Calculated properties

formula, system, functional, remark, result
α-cristobalite SiO2(101) with a single-silanol density of 4.9 nm⁻², "reaction La-O-H* + Zr(NMe2)4 → La-O-Zr(NMe2)3* + HNMe2 (next cycle's ligand exchange; following O-H* + LaCp3 → O-La(C5H5)2* + CpH and then O-La(C5H5)2* + H2O → O-La(C5H5)(OH)* + CpH and then O-La(C5H5)(OH)* + H2O → O-La(OH)2* + CpH; the grafted La is bonded to two O and two OH of the surface), 1.63 nm² cell", transition-state theory on RPBE//r2SCAN+rVV10, r2SCAN+rVV10 missed its lab check on barriers; a barrierless path may exist; a lower path may exist; other bonds change too; the starting surface has a lower form, "log10 surface reaction rate constant (s⁻¹, from the adsorbed state, 100 °C) 5.9; log10 surface reaction rate constant (s⁻¹, from the adsorbed state, 200 °C) 7.2; log10 surface reaction rate constant (s⁻¹, from the adsorbed state, 300 °C) 8.0; log10 surface reaction rate constant (s⁻¹, from the adsorbed state, 400 °C) 8.6"
"NH2/NH-terminated a-Si3N4 (4.3 NH2 nm⁻², 4.3 NH nm⁻²)", "etch step (*N)2SiF2 + HF(g) + NH3(g) → (*N)SiF3 + *NH + NH3(g) (HF breaking the Si-N back bond, with NH3 as the proton's relay; once the site has reacted with 1 HF), at the Si that starts bonded to F at 1.59, F at 1.60, N at 1.71 and N at 1.73 Å, whose 1.71 Å bond breaks, 1.16 nm² cell", transition-state theory on RPBE//r2SCAN+rVV10, "r2SCAN+rVV10 missed its lab check on barriers; a lower path may exist; its edge-sharing tetrahedra may be unusually reactive; one patch of a glass that a learned potential made; one site of one small amorphous model; the surface is metastable, as it has a lower form", log10 of the elementary-step rate constant in s⁻¹ from the adsorbed state at T = 25 °C -6.3; log10 of the elementary-step rate constant in s⁻¹ from the adsorbed state at T = 250 °C 1.8; log10 of the elementary-step rate constant in s⁻¹ from the adsorbed state at T = 600 °C 6.1